At the transition-state theory on RPBE with PBEsol's prefactor level, a single Cu adatom at a B step (with a triangular microfacet), with Ti in every second site of its edge, of Cu(111) (remark: the same calculation in r2SCAN+rVV10 missed its lab check on barriers; the slab's magnetism may be an artefact; the added element's arrangement is assumed) shows a hopping rate per path along the step edge, at its foot, at 25 °C of 870 s⁻¹, a hopping rate per path along the step edge, at its foot, at 100 °C of 70000 s⁻¹, a hopping rate per path along the step edge, at its foot, at 250 °C of 1e+07 s⁻¹ and a hopping rate per path along the step edge, at its foot, at 400 °C of 1.7e+08 s⁻¹.
At the transition-state theory on r²SCAN+rVV10 with PBEsol's prefactor level, a single Rh adatom at an A-type step on Rh(111) (remark: this method missed its lab check on barriers; the slab's magnetism may be an artefact) shows a hopping rate per path along the step edge, at its foot, at 25 °C of 2.0 s⁻¹, a hopping rate per path along the step edge, at its foot, at 100 °C of 610 s⁻¹, a hopping rate per path along the step edge, at its foot, at 250 °C of 420000 s⁻¹ and a hopping rate per path along the step edge, at its foot, at 400 °C of 1.6e+07 s⁻¹.
According to transition-state theory on PBEsol with r²SCAN+rVV10's prefactor, a single Ir adatom at a B-type step on Ir(111) with Cu in every other edge site (remark: the same calculation in r2SCAN+rVV10 missed its lab check on barriers; the adatom is metastable, as it's lower once it enters or rearranges the surface; the added element's arrangement is assumed) has a hopping rate per path along the step edge, at its foot, at 25 °C of 2.8 s⁻¹, a hopping rate per path along the step edge, at its foot, at 100 °C of 650 s⁻¹, a hopping rate per path along the step edge, at its foot, at 250 °C of 320000 s⁻¹ and a hopping rate per path along the step edge, at its foot, at 400 °C of 9.9e+06 s⁻¹.
At the transition-state theory on RPBE with PBEsol's prefactor level, a single Ru adatom at a B step (with a triangular microfacet), with In in every third site of its edge, of Ru(0001) (remark: the same calculation in r2SCAN+rVV10 missed its lab check on barriers; the adatom is metastable, as it's lower once it enters or rearranges the surface; functionals disagree on its spin; the added element's arrangement is assumed) shows a hopping rate per path along the step edge, at its foot, at 25 °C of 7e-06 s⁻¹, a hopping rate per path along the step edge, at its foot, at 100 °C of 0.022 s⁻¹, a hopping rate per path along the step edge, at its foot, at 250 °C of 220 s⁻¹ and a hopping rate per path along the step edge, at its foot, at 400 °C of 35000 s⁻¹.
At the transition-state theory on RPBE with r²SCAN+rVV10's prefactor level, Cu/Al(100), single adatom at a close-packed step (remark: the same calculation in r2SCAN+rVV10 missed its lab check on barriers) shows a hopping rate per path along the step edge, at its foot, at 25 °C of 3600 s⁻¹, a hopping rate per path along the step edge, at its foot, at 100 °C of 250000 s⁻¹, a hopping rate per path along the step edge, at its foot, at 250 °C of 3.1e+07 s⁻¹ and a hopping rate per path along the step edge, at its foot, at 400 °C of 4.5e+08 s⁻¹.
At the transition-state theory on PBEsol with r²SCAN+rVV10's prefactor level, a single Mo adatom at a close-packed step on Mo(110) with 50% Mg in the edge row, at every other site (remark: the same calculation in r2SCAN+rVV10 missed its lab check on barriers; the adatom is metastable, as it's lower once it enters or rearranges the surface; the added element's arrangement is assumed) shows a hopping rate per path along the step edge, at its foot, at 25 °C of 1.2e-05 s⁻¹, a hopping rate per path along the step edge, at its foot, at 100 °C of 0.034 s⁻¹, a hopping rate per path along the step edge, at its foot, at 250 °C of 290 s⁻¹ and a hopping rate per path along the step edge, at its foot, at 400 °C of 44000 s⁻¹.
At the transition-state theory on RPBE with PBEsol's prefactor level, a lone Al adatom at a square-microfaceted A step on Pt(111) (remark: the same calculation in r2SCAN+rVV10 missed its lab check on barriers) shows a hopping rate per path along the step edge, at its foot, at 25 °C of 1.3 s⁻¹, a hopping rate per path along the step edge, at its foot, at 100 °C of 480 s⁻¹, a hopping rate per path along the step edge, at its foot, at 250 °C of 400000 s⁻¹ and a hopping rate per path along the step edge, at its foot, at 400 °C of 1.7e+07 s⁻¹.
According to transition-state theory on RPBE, a single Mo adatom at a close-packed step of fcc Co(100) (remark: the same calculation in r2SCAN+rVV10 missed its lab check on barriers; the adatom is metastable, as it's lower once it enters or rearranges the surface) has a hopping rate per path along the step edge, at its foot, at 25 °C of 7.5e+07 s⁻¹, a hopping rate per path along the step edge, at its foot, at 100 °C of 6.2e+08 s⁻¹, a hopping rate per path along the step edge, at its foot, at 250 °C of 6.9e+09 s⁻¹ and a hopping rate per path along the step edge, at its foot, at 400 °C of 2.6e+10 s⁻¹.